Relaxed structures from a DFT study of an ordered monolayer of the carboxylic acid C5H10O2 (R-COOH → RCOO* + H*, R = butyl, H* on a surface anion) on bare rutile TiO2(110)

They can include metastable forms, forms that only their symmetry keeps from distorting, and reference structures, such as a clean host or a free molecule. Many lattices were held, and may come from another functional. Learned potentials proposed many of the starting structures, and made any amorphous part.

A slab (10 C, 24 H, 30 O and 12 Ti atoms), relaxed in rev-vdW-DF2 with the first 18 atoms held:
76
Lattice="4.7614 3.4867 0 -3.8299 5.23 0 0 0 36" pbc="T T F"
H -3.136 5.734 1
H -0.756 7.477 1
H -0.01 4.998 1.433
H 2.371 6.741 1.433
O -1.346 6.812 1.391
O 1.035 8.555 1.391
O -1.915 2.615 2.001
O 0.466 4.358 2.001
Ti 0 0 3.27
Ti 2.381 1.743 3.27
O 0.441 1.895 3.27
Ti -0.725 3.487 3.27
O 2.821 3.639 3.27
O -1.89 5.078 3.27
Ti 1.656 5.23 3.27
O 0.491 6.821 3.27
O -1.915 2.615 4.538
O 0.466 4.358 4.538
O -3.817 5.217 5.308
O -1.423 6.968 5.307
O 0.044 2.458 6.54
O -1.457 4.502 6.545
Ti -2.626 6.088 6.539
Ti -1.902 2.603 6.634
O 2.418 4.197 6.558
Ti 0.476 4.348 6.56
O 0.923 6.244 6.565
Ti -0.245 7.833 6.557
O -3.802 5.23 7.864
O -1.441 6.956 7.864
O 0.459 4.345 8.538
O -1.874 2.62 8.553
Ti -0.68 3.496 9.84
O 2.827 3.643 9.762
O 0.514 6.805 9.782
Ti -1.44 6.954 9.799
Ti 0.926 8.702 9.807
O 0.459 1.873 9.919
O -1.889 5.076 9.936
Ti 1.634 5.191 9.899
O 0.49 4.34 11.082
O 2.854 6.087 11.139
O 2.648 1.939 11.82
O 4.467 3.287 11.854
H -1.857 2.897 12.11
C -0.266 7.824 12.433
H 0.425 4.197 12.585
O -1.674 3.424 13.61
O 0.435 4.285 13.619
C -0.24 7.691 13.935
H 0.42 6.821 14.122
C -0.717 3.971 14.184
H 0.323 0.488 14.302
H 2.573 2.18 14.258
H 3.42 4.52 14.587
C 4.108 3.665 14.718
C -0.827 4.381 15.631
H -1.422 5.314 15.62
H 1.07 5.39 15.893
H -1.462 3.633 16.134
C 4.247 3.317 16.202
H 1.084 7.671 16.3
H 1.084 3.697 16.385
C 0.47 4.614 16.4
H 3.265 2.99 16.595
H 0.984 1.343 16.681
C 0.016 0.976 17.06
H -0.682 1.826 17.058
C 0.186 5.025 17.847
H -0.465 5.919 17.848
H 0.163 0.667 18.108
H 2.022 6.145 18.205
H -0.395 4.225 18.344
H 2.115 4.433 18.679
C 1.452 5.313 18.651
H 1.217 5.59 19.69

A slab (10 C, 24 H, 30 O and 12 Ti atoms), relaxed in rev-vdW-DF2 with the first 18 atoms held:
76
Lattice="-6.2106 3.4867 0 -4.7614 -3.4867 0 0 0 36" pbc="T T F"
H -10.278 0.504 1
H -7.898 2.247 1
H -7.152 -0.232 1.433
H -4.771 1.511 1.433
O -8.488 1.582 1.391
O -6.107 3.325 1.391
O -6.676 -0.872 2.001
O -4.296 0.872 2.001
Ti -2.381 -1.743 3.27
O -4.321 -1.591 3.27
O -9.032 -0.152 3.27
Ti -5.486 0 3.27
Ti 0 0 3.27
O -1.94 0.152 3.27
O -6.651 1.591 3.27
Ti -3.105 1.743 3.27
O -6.676 -0.872 4.538
O -4.296 0.872 4.538
O -8.563 1.733 5.308
O -6.185 3.469 5.309
O -4.721 -1.037 6.542
O -2.336 0.707 6.541
Ti -9.752 0.868 6.535
Ti -6.657 -0.89 6.552
O -8.594 -0.733 6.557
Ti -4.27 0.861 6.64
O -6.22 1.008 6.566
Ti -7.367 2.6 6.562
O -10.949 0.002 7.863
O -8.578 1.732 7.868
O -6.661 -0.91 8.537
O -4.267 0.859 8.55
Ti -2.369 -1.729 9.815
Ti -10.924 -0.012 9.794
Ti -5.524 -0.009 9.799
O -1.928 0.147 9.802
O -6.613 1.571 9.76
Ti -7.802 -1.744 9.93
O -4.279 -1.614 9.918
O -9.013 -0.157 9.912
O -6.637 -0.875 11.076
O -4.288 0.84 11.14
O -6.428 3.277 11.81
O -8.232 1.91 11.858
H -4.285 0.453 12.074
C -7.296 2.57 12.429
H -6.541 -0.938 12.583
O -6.546 -1.054 13.613
O -4.464 -0.13 13.59
C -7.201 2.526 13.937
H -5.048 2.312 13.984
H -4.145 -3.01 14.197
C -5.421 -0.65 14.183
H -1.785 -0.283 14.309
H -7.495 1.51 14.254
C -5.824 2.921 14.481
C -5.422 -0.867 15.677
H -5.735 -1.908 15.865
H -3.312 -1.193 15.933
H -8.317 -1.046 15.931
C -5.703 2.736 15.996
H -6.238 -0.251 16.093
H -3.797 0.482 16.07
C -4.097 -0.539 16.346
H -5.986 1.702 16.257
H -8.785 0.59 16.404
C -9.053 -0.471 16.512
H -0.222 -0.113 16.527
H -8.942 -0.737 17.577
C -4.144 -0.671 17.867
H -4.45 -1.697 18.144
H -2.012 -1.024 18.165
H -4.929 -0.001 18.266
H -2.486 0.687 18.274
C -2.802 -0.34 18.52
H -2.849 -0.423 19.616

A slab (10 C, 24 H, 30 O and 12 Ti atoms), relaxed in rev-vdW-DF2 with the first 18 atoms held:
76
Lattice="-6.2106 3.4867 0 -4.7614 -3.4867 0 0 0 36" pbc="T T F"
H -10.278 0.504 1
H -7.898 2.247 1
H -7.152 -0.232 1.433
H -4.771 1.511 1.433
O -8.488 1.582 1.391
O -6.107 3.325 1.391
O -6.676 -0.872 2.001
O -4.296 0.872 2.001
Ti -2.381 -1.743 3.27
O -4.321 -1.591 3.27
O -9.032 -0.152 3.27
Ti -5.486 0 3.27
Ti 0 0 3.27
O -1.94 0.152 3.27
O -6.651 1.591 3.27
Ti -3.105 1.743 3.27
O -6.676 -0.872 4.538
O -4.296 0.872 4.538
O -10.952 -0.005 5.308
O -8.574 1.732 5.307
O -4.718 -1.03 6.549
O -2.345 0.71 6.55
O -6.219 1.015 6.548
Ti -7.389 2.612 6.531
Ti -6.658 -0.878 6.634
O -8.603 -0.729 6.554
Ti -9.758 0.859 6.562
Ti -4.288 0.862 6.56
O -8.568 1.738 7.866
O -6.198 3.473 7.86
O -6.656 -0.872 8.548
O -4.297 0.871 8.539
Ti -4.773 -3.468 9.789
Ti -7.88 -1.735 9.797
O -4.319 -1.58 9.777
O -9.01 -0.162 9.783
Ti -8.565 1.724 9.812
Ti -5.404 0.03 9.938
O -1.922 0.137 9.888
O -6.648 1.602 9.933
O -6.664 -0.886 11.124
O -4.249 0.881 11.09
O -4.505 -3.279 11.817
O -2.692 -1.922 11.849
H -6.859 -0.861 12.125
C -3.645 -2.555 12.425
H -4.003 0.97 12.588
O -4.008 0.944 13.627
O -7.186 -0.907 13.656
C -3.793 -2.398 13.918
H -4.169 -1.367 14.066
H -0.969 0.16 14.102
C -7.979 -1.675 14.228
H -8.989 1.073 14.357
H -5.854 2.54 14.39
C -4.739 -3.399 14.581
C -3.353 1.846 15.732
H -5.291 0.898 15.921
H -8.431 -0.612 15.98
C -4.872 -3.147 16.084
H -7.098 -1.723 16.145
H -3.94 -0.195 16.131
H -5.224 -2.112 16.238
H -2.035 -0.656 16.284
C -4.287 0.823 16.371
H -10.089 0.307 16.57
H -6.874 1.817 16.74
C -1.053 -0.643 16.779
H -1.21 -0.384 17.84
C -4.361 0.99 17.89
H -4.747 1.999 18.129
H -6.258 -0.058 18.164
H -3.338 0.95 18.309
H -4.821 -1.08 18.403
C -5.231 -0.069 18.566
H -5.296 0.095 19.653

A slab (10 C, 26 H, 43 O and 18 Ti atoms), relaxed in rev-vdW-DF2 with the first 27 atoms held:
97
Lattice="-8.5913 1.7433 0 1.4492 -6.9734 0 0 0 36" pbc="T T F"
H -6.449 -4.726 1
H -4.068 -2.983 1
H -1.687 -1.239 1
H -3.322 -5.462 1.433
H -0.941 -3.719 1.433
O -4.658 -3.648 1.391
O -2.277 -1.905 1.391
H -7.152 -0.232 1.433
O -8.488 1.582 1.391
O -0.466 -4.358 2.001
O -6.676 -0.872 2.001
O -4.296 0.872 2.001
O -5.202 -5.382 3.27
Ti -1.656 -5.23 3.27
O -2.821 -3.639 3.27
Ti -4.761 -3.487 3.27
Ti 0.725 -3.487 3.27
O -6.701 -3.335 3.27
O -0.441 -1.895 3.27
Ti -2.381 -1.743 3.27
O -4.321 -1.591 3.27
Ti -5.486 0 3.27
Ti 0 0 3.27
O -1.94 0.152 3.27
O -0.466 -4.358 4.538
O -6.676 -0.872 4.538
O -4.296 0.872 4.538
O -7.129 -5.228 5.314
O -4.747 -3.489 5.312
O -2.37 -1.741 5.311
Ti -5.943 -4.348 6.539
O -2.395 -4.209 6.539
O -0.014 -2.46 6.53
Ti -1.182 -0.887 6.539
O -6.227 1.019 6.54
O -0.893 -6.254 6.565
Ti -0.462 -4.365 6.604
O -7.103 -2.771 6.556
Ti -3.559 -2.621 6.567
O -4.729 -1.03 6.559
Ti -6.668 -0.863 6.578
Ti -4.29 0.869 6.606
O -4.737 -3.51 7.87
O -2.358 -1.754 7.866
O -8.569 1.73 7.889
O -2.865 -6.078 8.533
O -0.462 -4.309 8.532
O -6.706 -0.843 8.532
Ti 1.441 -6.944 9.797
O -2.794 -3.632 9.813
Ti -4.762 -3.482 9.813
O -6.682 -3.296 9.846
Ti -7.853 -1.701 9.765
Ti -2.385 -1.716 9.814
O -4.341 -1.573 9.768
O -1.955 0.156 9.831
Ti -1.734 -5.233 9.9
Ti -5.439 0.019 9.948
O -5.226 -5.352 9.962
O -0.455 -1.877 9.97
O -2.838 -6.098 11.081
O -0.401 -4.426 11.148
O -6.7 -0.849 11.117
H 0.115 -5.091 11.673
O -4.518 -3.222 11.844
O -2.694 -1.88 11.829
O 1.238 -6.682 11.868
H -7.165 -0.241 11.913
C -3.662 -2.472 12.428
C -8.38 1.465 12.939
O -7.639 0.439 12.976
H -5.205 -0.54 13.548
H -3.506 -0.068 13.573
H -7.131 -2.845 13.723
H -0.221 -5.147 13.76
C -3.828 -2.183 13.896
C -4.25 -0.712 14.074
C 1.237 -6.675 14.275
C 0.751 -5.228 14.282
H -4.578 -2.868 14.321
H -2.861 -2.359 14.4
H -1.001 -0.375 14.665
H -6.499 -5.058 14.961
H -4.279 -5.604 15.116
H -2.564 -5.149 15.21
H -7.804 -0.843 15.198
H -0.886 -3.161 15.273
C -4.397 -0.297 15.537
C -3.338 -5.796 15.656
C 0.595 -4.696 15.71
C 0.105 -3.251 15.75
H -5.161 -0.928 16.028
H -3.449 -0.483 16.075
H -7.023 -3.031 16.231
H -0.102 -5.349 16.269
H -3.472 -5.489 16.706
H 0.015 -2.881 16.784

A slab (10 C, 26 H, 43 O and 18 Ti atoms), relaxed in rev-vdW-DF2 with the first 27 atoms held:
97
Lattice="7.142 5.2301 0 -3.8299 5.23 0 0 0 36" pbc="T T F"
H -3.136 5.734 1
H -0.756 7.477 1
H 1.625 9.221 1
H -0.01 4.998 1.433
H 2.371 6.741 1.433
O -1.346 6.812 1.391
H 4.751 8.485 1.433
O 1.035 8.555 1.391
O 3.415 10.299 1.391
O -1.915 2.615 2.001
O 0.466 4.358 2.001
O 2.846 6.102 2.001
Ti 0 0 3.27
Ti 2.381 1.743 3.27
O 0.441 1.895 3.27
Ti -0.725 3.487 3.27
Ti 4.761 3.487 3.27
O 2.821 3.639 3.27
O -1.89 5.078 3.27
Ti 1.656 5.23 3.27
O 5.202 5.382 3.27
O 0.491 6.821 3.27
Ti 4.037 6.973 3.27
O 2.871 8.565 3.27
O -1.915 2.615 4.538
O 0.466 4.358 4.538
O 2.846 6.102 4.538
O -3.803 5.227 5.308
O -1.431 6.961 5.316
O 0.95 8.706 5.303
O 0.042 2.457 6.549
O 2.417 4.198 6.54
Ti 2.15 9.585 6.516
Ti -1.897 2.61 6.617
Ti 0.476 4.351 6.578
O -1.454 4.504 6.557
O 4.803 5.944 6.551
Ti -2.608 6.107 6.575
Ti 2.865 6.095 6.583
O 0.918 6.244 6.552
Ti -0.245 7.836 6.557
O 3.304 7.988 6.557
O 0.942 8.713 7.847
O -3.805 5.213 7.858
O -1.434 6.978 7.892
O -1.876 2.624 8.548
O 2.844 6.087 8.528
O 0.477 4.348 8.551
Ti 1.633 5.242 9.727
O 5.215 5.394 9.749
Ti 4.772 3.512 9.762
Ti -3.817 5.23 9.787
O 2.881 8.525 9.791
O 0.449 1.866 9.894
O 2.852 3.638 9.893
O -1.877 5.07 9.901
O 0.53 6.828 9.887
Ti -1.433 6.972 9.878
Ti 4.102 7.027 9.874
Ti -0.748 3.461 10.005
O 0.53 4.341 11.136
O 5.23 7.814 11.101
O 2.883 6.047 11.15
O 5.002 3.754 11.825
H 3.27 5.398 11.775
O -1.431 6.968 11.841
O 3.065 10.232 11.818
H 1.083 3.969 11.972
C 2.166 9.55 12.415
C 2.447 2.418 12.933
O 1.904 3.551 13.072
H -1 4.995 13.399
H 2.586 7.206 13.519
H 0.439 7.033 13.76
H 4.089 8.089 13.799
C 2.303 9.325 13.895
C -0.622 7.014 14.07
C 3.044 7.995 14.144
H 5.127 4.048 14.34
H 6.687 4.934 14.345
C -1.015 5.557 14.349
H -0.382 2.864 14.661
H -2.054 5.519 14.727
H 3.1 2.414 14.967
H 0.963 4.977 14.963
H 3.249 5.445 15.234
C -0.066 4.902 15.354
C -0.396 3.432 15.607
H 4.768 6.307 15.585
C 2.995 7.574 15.612
C 3.701 6.24 15.851
H 1.939 7.498 15.932
H -1.395 3.319 16.058
H 3.448 8.363 16.24
H 0.333 2.967 16.29
H -0.088 5.462 16.308
H 3.635 5.928 16.905

A slab (10 C, 26 H, 43 O and 18 Ti atoms), relaxed in rev-vdW-DF2 with the first 27 atoms held:
97
Lattice="-8.5913 1.7433 0 1.4492 -6.9734 0 0 0 36" pbc="T T F"
H -6.449 -4.726 1
H -4.068 -2.983 1
H -1.687 -1.239 1
H -3.322 -5.462 1.433
H -0.941 -3.719 1.433
O -4.658 -3.648 1.391
O -2.277 -1.905 1.391
H -7.152 -0.232 1.433
O -8.488 1.582 1.391
O -0.466 -4.358 2.001
O -6.676 -0.872 2.001
O -4.296 0.872 2.001
O -5.202 -5.382 3.27
Ti -1.656 -5.23 3.27
O -2.821 -3.639 3.27
Ti -4.761 -3.487 3.27
Ti 0.725 -3.487 3.27
O -6.701 -3.335 3.27
O -0.441 -1.895 3.27
Ti -2.381 -1.743 3.27
O -4.321 -1.591 3.27
Ti -5.486 0 3.27
Ti 0 0 3.27
O -1.94 0.152 3.27
O -0.466 -4.358 4.538
O -6.676 -0.872 4.538
O -4.296 0.872 4.538
O -7.127 -5.229 5.313
O -4.743 -3.486 5.315
O -2.375 -1.746 5.315
Ti -5.929 -4.334 6.517
O -2.398 -4.207 6.548
O -0.016 -2.459 6.533
Ti -1.185 -0.89 6.514
O -6.229 1.021 6.544
O -0.892 -6.258 6.561
Ti -0.457 -4.365 6.64
O -7.102 -2.773 6.558
Ti -3.548 -2.624 6.592
O -4.728 -1.031 6.564
Ti -6.668 -0.858 6.583
Ti -4.285 0.864 6.613
O -4.745 -3.508 7.874
O -2.355 -1.746 7.872
O -8.572 1.726 7.886
O -2.855 -6.079 8.536
O -0.459 -4.321 8.541
O -6.711 -0.847 8.533
Ti 1.441 -6.947 9.739
O -2.797 -3.625 9.83
Ti -4.767 -3.481 9.819
Ti -7.837 -1.678 9.818
Ti -2.396 -1.717 9.817
O -4.337 -1.577 9.767
Ti -1.744 -5.244 9.895
O -6.693 -3.318 9.879
O -1.941 0.158 9.869
O -5.222 -5.351 9.955
O -0.465 -1.88 9.978
Ti -5.469 0.006 9.977
O -2.837 -6.101 11.092
O -6.694 -0.857 11.096
O -0.421 -4.408 11.168
H 0.072 -5.08 11.694
O -4.524 -3.228 11.846
O 1.28 -6.75 11.929
O -2.718 -1.854 11.865
H -7.333 -0.11 12.166
C -3.669 -2.485 12.443
C -8.452 1.371 12.985
O -7.719 0.295 13.064
H -0.855 -6.296 13.679
H 0.253 -4.922 13.828
H -5.955 -1.878 13.767
H -4.933 -0.44 13.837
C -3.84 -2.318 13.931
C 1.135 -6.839 14.331
C -0.044 -5.874 14.303
C -5.065 -1.452 14.263
H -3.975 -3.321 14.371
H -2.925 -1.872 14.351
H -6.574 -4.622 14.804
H -0.539 -0.75 14.952
H -2.589 -5.077 15.088
H -1.5 -3.681 15.239
C -0.571 -5.589 15.71
C -1.771 -4.648 15.692
H -7.42 -0.896 15.686
C -5.293 -1.367 15.774
H -6.369 0.527 15.798
H -5.424 -2.391 16.175
C -6.499 -0.509 16.151
H -2.298 0.43 16.195
H 0.239 -5.156 16.327
H -4.384 -0.966 16.26
H -2.16 -4.454 16.704
H -6.648 -0.481 17.242

A slab (10 C, 26 H, 43 O and 18 Ti atoms), relaxed in rev-vdW-DF2 with the first 27 atoms held:
97
Lattice="-8.5913 1.7433 0 1.4492 -6.9734 0 0 0 36" pbc="T T F"
H -6.449 -4.726 1
H -4.068 -2.983 1
H -1.687 -1.239 1
H -3.322 -5.462 1.433
H -0.941 -3.719 1.433
O -4.658 -3.648 1.391
O -2.277 -1.905 1.391
H -7.152 -0.232 1.433
O -8.488 1.582 1.391
O -0.466 -4.358 2.001
O -6.676 -0.872 2.001
O -4.296 0.872 2.001
O -5.202 -5.382 3.27
Ti -1.656 -5.23 3.27
O -2.821 -3.639 3.27
Ti -4.761 -3.487 3.27
Ti 0.725 -3.487 3.27
O -6.701 -3.335 3.27
O -0.441 -1.895 3.27
Ti -2.381 -1.743 3.27
O -4.321 -1.591 3.27
Ti -5.486 0 3.27
Ti 0 0 3.27
O -1.94 0.152 3.27
O -0.466 -4.358 4.538
O -6.676 -0.872 4.538
O -4.296 0.872 4.538
O -4.74 -3.489 5.313
O -2.37 -1.75 5.314
O -8.574 1.74 5.312
Ti -5.926 -4.336 6.512
O -0.014 -2.461 6.541
Ti -1.184 -0.89 6.517
O -6.227 1.018 6.549
O -0.891 -6.26 6.555
Ti -0.454 -4.367 6.643
O -2.397 -4.21 6.556
O -7.099 -2.775 6.554
Ti -3.543 -2.626 6.591
O -4.727 -1.035 6.558
Ti -6.667 -0.862 6.586
Ti -4.284 0.858 6.61
O -4.746 -3.509 7.87
O -2.358 -1.742 7.87
O -8.576 1.731 7.886
O -2.845 -6.099 8.533
O -0.446 -4.337 8.542
O -6.702 -0.858 8.535
Ti 1.442 -6.955 9.74
O -2.79 -3.637 9.801
Ti -4.764 -3.489 9.81
Ti -7.822 -1.679 9.831
Ti -2.389 -1.723 9.822
O -4.331 -1.588 9.787
O -5.221 -5.363 9.948
Ti -1.734 -5.244 9.885
O -6.681 -3.321 9.885
O -1.935 0.147 9.888
O -0.454 -1.884 9.966
Ti -5.457 0.003 9.975
O -2.834 -6.095 11.087
O -6.688 -0.861 11.102
O -0.422 -4.411 11.171
H 0.075 -5.072 11.707
O -4.475 -3.307 11.846
O -2.665 -1.938 11.845
O 1.314 -6.713 11.947
H -7.206 -0.003 12.181
C -3.544 -2.657 12.436
C -8.195 1.569 12.994
O -7.423 0.518 13.07
H -4.67 -0.28 13.41
H -7.068 -2.687 13.683
H -0.057 -5.2 13.9
C -3.444 -2.767 13.936
H -2.563 -3.406 14.129
H -2.408 -0.896 14.211
C 0.958 -5.125 14.331
C -6.966 -4.751 14.335
H -4.329 -3.303 14.307
C -4.523 -0.528 14.476
C -3.287 -1.413 14.631
H -5.98 -4.704 14.83
H -5.419 -1.093 14.792
H -0.408 -0.238 14.942
H -2.106 -5.612 14.961
H -3.872 -5.595 15.171
H -7.851 -0.725 15.188
C -4.419 0.759 15.288
H -0.837 -3.24 15.459
H -3.08 -1.588 15.703
C 0.868 -4.566 15.754
C 0.203 -3.192 15.82
H -6.704 -2.761 16.18
H 0.315 -5.283 16.39
H -4.29 0.546 16.363
H 0.18 -2.806 16.851

A slab (5 C, 14 H, 28 O and 12 Ti atoms), relaxed in rev-vdW-DF2 with the first 18 atoms held:
59
Lattice="4.7614 3.4867 0 -3.8299 5.23 0 0 0 36" pbc="T T F"
H -3.136 5.734 1
H -0.756 7.477 1
H -0.01 4.998 1.433
H 2.371 6.741 1.433
O -1.346 6.812 1.391
O 1.035 8.555 1.391
O -1.915 2.615 2.001
O 0.466 4.358 2.001
Ti 0 0 3.27
Ti 2.381 1.743 3.27
O 0.441 1.895 3.27
Ti -0.725 3.487 3.27
O 2.821 3.639 3.27
O -1.89 5.078 3.27
Ti 1.656 5.23 3.27
O 0.491 6.821 3.27
O -1.915 2.615 4.538
O 0.466 4.358 4.538
O -3.803 5.229 5.316
O -1.439 6.965 5.315
O 2.416 4.196 6.547
Ti 0.482 4.352 6.542
O 0.914 6.245 6.544
Ti -0.232 7.844 6.539
O 0.043 2.459 6.573
O -1.457 4.509 6.572
Ti -2.613 6.102 6.557
Ti -1.906 2.609 6.678
O -1.414 6.972 7.882
O 0.933 8.702 7.873
O 0.503 4.383 8.54
O 2.817 6.095 8.555
Ti 2.381 1.791 9.809
O 0.445 1.912 9.755
Ti -0.672 3.543 9.835
O -1.885 5.061 9.815
Ti -3.797 5.247 9.796
Ti 1.586 5.217 9.934
O 2.847 3.637 9.957
O 0.509 6.843 9.972
O 0.455 4.331 11.066
O -1.853 2.58 11.197
O 2.121 1.56 11.826
H -1.397 1.945 11.789
O 0.251 0.286 11.866
C -2.574 6.076 12.44
H 0.301 6.277 13.107
H -1.07 4.157 13.426
H 1.502 4.111 13.489
C -2.365 5.838 13.913
C 0.221 5.769 14.082
C -1.093 4.987 14.156
C 1.438 4.866 14.291
H -3.256 5.327 14.306
H 2.374 5.449 14.282
H 1.572 1.584 14.419
H 0.204 6.565 14.851
H -1.187 4.525 15.155
H 1.387 4.336 15.258

A slab (5 C, 14 H, 28 O and 12 Ti atoms), relaxed in rev-vdW-DF2 with the first 18 atoms held:
59
Lattice="-6.2106 3.4867 0 -4.7614 -3.4867 0 0 0 36" pbc="T T F"
H -10.278 0.504 1
H -7.898 2.247 1
H -7.152 -0.232 1.433
H -4.771 1.511 1.433
O -8.488 1.582 1.391
O -6.107 3.325 1.391
O -6.676 -0.872 2.001
O -4.296 0.872 2.001
Ti -2.381 -1.743 3.27
O -4.321 -1.591 3.27
O -9.032 -0.152 3.27
Ti -5.486 0 3.27
Ti 0 0 3.27
O -1.94 0.152 3.27
O -6.651 1.591 3.27
Ti -3.105 1.743 3.27
O -6.676 -0.872 4.538
O -4.296 0.872 4.538
O -10.952 -0.004 5.316
O -8.574 1.733 5.316
Ti -4.28 0.863 6.542
Ti -7.375 2.612 6.535
O -4.719 -1.033 6.562
O -8.611 -0.73 6.556
O -2.344 0.709 6.557
Ti -9.752 0.871 6.563
O -6.216 1.019 6.553
Ti -6.663 -0.877 6.676
O -8.566 1.735 7.881
O -6.2 3.47 7.878
O -4.283 0.873 8.537
O -6.684 -0.857 8.552
Ti -4.774 -3.45 9.793
O -4.323 -1.576 9.77
O -9.015 -0.161 9.838
Ti -8.572 1.74 9.816
Ti -5.422 0.049 9.886
O -1.918 0.142 9.935
Ti -3.174 1.733 9.881
O -6.656 1.594 9.95
O -4.279 0.86 11.066
O -6.634 -0.921 11.194
O -4.554 -3.184 11.847
H -6.188 -1.561 11.787
O -8.854 1.519 11.855
C -9.752 0.828 12.445
H -6.114 1.68 13.081
H -8.425 -1.218 13.437
H -4.435 -0.135 13.491
C -9.594 0.555 13.917
C -5.621 1.584 14.062
C -9.21 -0.924 14.157
H -6.017 -0.56 14.205
C -5.168 0.14 14.267
H -8.817 1.229 14.307
H -4.336 -2.712 14.428
H -6.378 1.859 14.822
H -8.756 -0.994 15.162
H -4.688 0.001 15.252

A slab (5 C, 14 H, 28 O and 12 Ti atoms), relaxed in rev-vdW-DF2 with the first 18 atoms held:
59
Lattice="4.7614 3.4867 0 -3.8299 5.23 0 0 0 36" pbc="T T F"
H -3.136 5.734 1
H -0.756 7.477 1
H -0.01 4.998 1.433
H 2.371 6.741 1.433
O -1.346 6.812 1.391
O 1.035 8.555 1.391
O -1.915 2.615 2.001
O 0.466 4.358 2.001
Ti 0 0 3.27
Ti 2.381 1.743 3.27
O 0.441 1.895 3.27
Ti -0.725 3.487 3.27
O 2.821 3.639 3.27
O -1.89 5.078 3.27
Ti 1.656 5.23 3.27
O 0.491 6.821 3.27
O -1.915 2.615 4.538
O 0.466 4.358 4.538
O -3.796 5.221 5.316
O -1.427 6.949 5.316
O 0.048 2.451 6.55
O 2.423 4.189 6.522
Ti 0.493 4.343 6.547
Ti -0.23 7.836 6.537
O -1.45 4.504 6.591
Ti -2.607 6.092 6.558
O 0.918 6.238 6.565
Ti -1.895 2.599 6.675
O 2.395 1.77 7.883
O 0.936 8.697 7.875
O 0.541 4.328 8.537
O 2.865 6.03 8.55
O -1.833 5.05 9.73
O 0.44 1.857 9.843
Ti -0.63 3.476 9.836
Ti -3.769 5.209 9.794
Ti -1.386 6.936 9.808
Ti 1.647 5.127 9.934
O 0.517 6.798 9.928
O 2.885 3.614 10.001
O 0.458 4.323 11.062
O -1.921 2.667 11.189
H -2.412 3.318 11.737
O -1.661 6.721 11.834
O -3.344 5.206 11.86
C -2.437 5.91 12.443
H 0.392 6.132 13.076
H 1.608 3.965 13.437
H -0.935 3.994 13.505
C -2.228 5.708 13.922
C 0.358 5.636 14.06
C 1.577 4.728 14.232
C -0.957 4.863 14.19
H 2.518 5.298 14.174
H -3.119 5.205 14.327
H 1.706 1.465 14.401
H 0.371 6.444 14.817
H 1.556 4.215 15.209
H -1.038 4.449 15.211
